AgInSeTe (#24), neutral indium vacancy, supercell size: 32 atoms by PBE -> calculated gap between filled and empty levels 0.000 eV
InGa2Al2Sb5 (Cm) by r²SCAN+rVV10 -> calculated gap between filled and empty levels 0.162 eV